First-principles data

Sc2InGaO6 (scandium indium gallium oxide) (R3), +1.5% biaxial strain in (0001), no Poisson relaxation by MACE-MPA-0 (machine-learned potential) → strain energy E_s 6.737 meV/atom, mean in-plane normal stress in the tension-positive convention 5.894 GPa
intermetallic Ni2AuSn (Cmcm), +1.2% uniaxial strain parallel to [100] by PET-MAD-S 1.6 (machine-learned potential) → strain energy E_s 0.155 meV/atom, uniaxial stress σ (positive in tension) 0.277 GPa